Simulation summary

## InCr4Se8 (F-43m)
time-dependent r2SCAN results
main peak of electron energy loss by TDDFT: 19.2 eV